Calculated properties

TASK on r2SCAN geometries run on cubic BN (F-43m) with Se on 6.25% of the N sites (5.3×10²¹ cm⁻³), periodic array of neutral dopants, at the undoped r2SCAN lattice, no spin-orbit coupling (remark: not checked against measurements) finished: free-electron count per dopant = 1
RPBE on r2SCAN geometries run on Pt atom occupying an W site in amorphous W39Si23N38, sample mean, one value per site (remark: not checked against measurements; a learned potential made the glass; only 2 sites gave a value; sites were chosen for an easy hop of the host's atom) finished: binding energy to a neighboring W vacancy (positive = attractive) = 0.17 eV, ΔQ relative to W self-diffusion (ΔE_m − E_b, vacancy mechanism, E_b > 0 for attraction) = -0.35 eV
ωB97X-D3(BJ) run on the transition state of the gas-phase protolysis TiBr2I2 + HI → TiBrI3 + HBr, singlet path finished: forming H–Br bond length = 1.74 Å, Mayer bond order of the forming H-Br bond = 0.39
PBE0-D3(BJ)/SMD//B3LYP-D4 with 12 explicit outer waters run on the aqueous equilibrium [Ag(C2H4NO2)(H2O)2] + C2H4NO2⁻ ⇌ [Ag(C2H4NO2)2]⁻ + 2 H2O, ligand, in any protonation state: glycinate (remark: the same calculation in ωB97M-V/SMD missed its lab check; the method's mean absolute error on like measurements is 3.3 log units) finished: log₁₀ K_bind (25 °C) = 6.4
PBEsol + harmonic transition-state theory on rescaled r2SCAN geometries and vibrations run on hexagonal Ru (space group P6_3/mmc, #194), interstitial S diffusion, along the fastest axis, which lies in the (001) plane, S2 pressure of 1 bar, dilute-solution approximation, ignoring compound phases (remark: not checked against measurements; the small cell strains the interstitial, raising its energy; the small cell strains the saddle, raising its energy) finished: log10 permeability in atoms/(m·s) at 100 °C = -38.7, log10 permeability in atoms/(m·s) at 400 °C = -13.8, log10 permeability in atoms/(m·s) at 800 °C = -2.1
LAK with a full core hole on r2SCAN geometries run on amorphous Ga-Zn-O with Ga:Zn = 5:1, O atom (neighbours Ga at 1.81 Å (which has 4 O), Ga at 1.89 Å (5 O), Ga at 2.03 Å (5 O); 2.26 Å from the defect) at an O vacancy (charge +2; the missing O was bonded to 3 Ga; nearest metals Ga at 2.2 Å, Ga at 2.5 Å, Ga at 2.6 Å, Ga at 3.1 Å and Zn at 3.1 Å), 1 eV broadening applied, energy calibrant: measured ZnO peak (remark: such values missed their lab check; a learned potential made the glass) finished: leading-edge position of the O K-edge XAS at σ_abs = 0.25 Mb = 532.25 eV, center of mass of the O K-edge XAS spectrum between 528 and 548 eV = 539.18 eV, O K-edge XANES peak energy (peak 1 of 3) = 534.5 eV, O K-edge photoabsorption peak location (no. 2 of 3) = 540.3 eV, O K-edge photoabsorption peak location (no. 3 of 3) = 545.9 eV
r2SCAN on HSE06 geometries run on ZrHfO4 (space group Pc, #7), defect pair of an Y-on-Zr substitution and a C-on-O substitution, polar orthorhombic phase, Hf and Zr in alternate (001) planes, charge 0, spin 1/2, on the O site with 2 Hf and 1 Zr at a mean 2.11 Å, about C1 symmetry, nucleus: O with 1 Zr at 2.00 Å, 1 Hf at 2.05 Å and 1 Y at 2.28 Å, 2.81 Å from the atom with the most spin (remark: this charge is never the stable one; in a test radical the isotropic part was over 25% off the all-electron value) finished: ¹⁷O isotropic hyperfine coupling constant = -7.70 MHz, electron–nuclear dipolar coupling constant T for ¹⁷O (A∥ = A_iso + 2T) = -2.66 MHz
r²SCAN run on a-InGaZnO (In:Ga:Zn = 2:1:2), Zn atom (bonded to 4 O; 3.26 Å from the defect) at interstitial H (charge -1; as H on metal; nearest metals In at 1.8 Å, In at 2.0 Å, Zn at 2.4 Å, Zn at 2.7 Å and In at 3.2 Å) (remark: such values missed their lab check; a learned potential made the glass; usually not the lowest form at this charge) finished: ⁶⁷Zn NQCC (C_Q) = -9.9 MHz, η_Q = 0.89
ωB97M-V with measured sublimation enthalpies and rev-vdW-DF2's formation energy of the solid run on the reaction 2 NiCp2(g) + 3 [Al(CH3)2Cl]2(g) + 31/6 H2(g) → Ni2Al3(s) + 3 Al(CH3)Cl2(g) + 4 CpH(g) + 2/3 C2H4(g) + 23/3 CH4(g) (remark: this method missed its lab check) finished: enthalpy change of the reaction at 298 K = -3.59 eV
PBEsol run on NH2/H-terminated GaN(10-10) (one NH2 on each surface Ga, one H on each surface N), band of the free N-H stretch of hydrogen-bonded NH2 bonded to Ga (one mode per cell) at the reacting site after the step N-H* + HfCl4 → N-HfCl3* + HCl, A_cell = 1.0 nm² (remark: not checked against measurements; the product may have lower forms; rough, from few k-points) finished: total in-plane IR intensity per cell (both components added) = 15 km/mol
PBEsol (partly with r2SCAN force constants) + T-matrix and Boltzmann transport run on wurtzite InN, Y-on-In substitution, isotropic average, with 1e20 neutral defects per cm³ (remark: the same calculation in r2SCAN missed its lab check; the host's gap nearly or wholly closes in this functional) finished: lattice thermal conductivity at 300 K with a boundary scattering length of 20 nm = 11.3 W/m·K, lattice thermal conductivity at 300 K with a boundary scattering length of 100 nm = 28.5 W/m·K, lattice thermal conductivity at 300 K with a boundary scattering length of 1000 nm = 57.4 W/m·K
r2SCAN+rVV10 on rev-vdW-DF2 geometries run on bare Pt(111), ordered monolayer of the phosphonic acid C8H19O3P (R-PO(OH)2 → RPO3H* + ½ H2, R = octyl), 4.28 molecules per nm², 2 per cell (remark: this kind of calculation missed its lab check; such changes were mostly too negative; includes a rearrangement of the surface) finished: change in work function after coating (Δφ) = -2.18 eV